Y2Ni2Pt5Cu (P4/mbm) by r2SCAN → site moments (Ni) 0.48 μB, site moments (Cu) 0.04 μB
BaRhBiAs (P4/nmm) by r2SCAN+rVV10 → site moments (Rh) 0.39 μB, site moments (As) 0.03 μB
Na₅CrBr₈ (Cmmm) by r2SCAN+U+rVV10 → site moments (Cr) 2.94 μB
Ba₈Ag₂Ge (Cm) by r2SCAN → site moments (Ge) 0.03 μB
Li₂CrPaSe₄ (P2/m) by r2SCAN → site moments (Cr) 3.58 μB, site moments (Pa) 0.89 μB
Na2LiPuBr6 (R3) by r2SCAN+U → site moments (Pu) 4.80 μB
In₂NpBr₄Cl₂ (C2/m) by r2SCAN+U → site moments (Np) 2.90 μB
Y₁₂Co₆Te (Im-3) by r2SCAN → site moments (Y) -0.10 μB, site moments (Co) 0.96 μB
Cs₂LiPa₂Se₆ (C2/m) by r2SCAN+rVV10 → site moments (Pa) 0.48 μB
Tl₃Cr₂USe₆ (C2/m) by r2SCAN+rVV10 → site moments (Cr) 3.20 μB, site moments (U) 2.19 μB
Ag₃CmF₇ (Cm) by r2SCAN → site moments (Cm) 6.27 μB
Ba₆PuO₈ (Fm-3m) by r2SCAN+U → site moments (Pu) 3.59 μB
TlMgPuBr₆ (P-31c) by r2SCAN+U → site moments (Pu) 4.81 μB
Ti₅VPd₄ (P4/mmm) by r2SCAN → site moments (V) 0.08 μB
Na₆NpO₆ (R-3) by r2SCAN → site moments (Np) 1.05 μB, site moments (O) -0.05 μB
LiPa4O10 (I4/m) by r2SCAN → site moments (Pa) 0.20 μB
Cs2Ag2VTe4 (C222) by r2SCAN+rVV10 → site moments (V) 1.36 μB, site moments (Te) -0.06 μB
La3Sc4Ga4 (Immm) by r2SCAN → site moments (Sc) 0.26 μB
NaLi3U2Se6 (C2/m) by r2SCAN → site moments (U) 1.97 μB
K₂IrH₂F₈ (P2₁/c) by r2SCAN → site moments (Ir) 0.50 μB
Ba2YCrO6 (Fm-3m) by r2SCAN+U → site moments (Cr) 0.99 μB, site moments (O) -0.03 μB
Gd₂CBr (P6₃/mmc) by r2SCAN → site moments (Gd) 7.05 μB, site moments (C) -0.22 μB
CsNaNpBr₅ (C2/c) by r2SCAN+U → site moments (Np) 3.78 μB
MnRhAsO₆ (P-31c) by r2SCAN+U → site moments (Mn) 3.85 μB, site moments (Rh) -0.53 μB, site moments (O) -0.11 μB
CsTlNiBr6 (P312) by r2SCAN+U+rVV10 → site moments (Ni) 1.65 μB, site moments (Br) 0.04 μB
Cs₂RbFe(CN)₆ (P2₁/c) by r2SCAN → site moments (Fe) 0.87 μB
Ca₂MgSi₂ (P4/mbm) by r2SCAN → site moments (Ca) 0.05 μB, site moments (Mg) 0.04 μB
wesselsite (SrCuSi₄O₁₀) by r2SCAN+U → site moments (Cu) 0.74 μB
Mn₅V(PO₄)₆ (P1) by r2SCAN+U → site moments (V) -0.83 μB
KMn₂Cl₆ (C2/m) by r2SCAN+U+rVV10 → site moments (Mn) 4.17 μB
La₂Y₂CSb₂ (I4/mmm) by r2SCAN+rVV10 → site moments (La) 0.07 μB, site moments (Y) 0.04 μB
RbAgScCl₆ (C2) by r2SCAN+rVV10 → site moments (Ag) 0.40 μB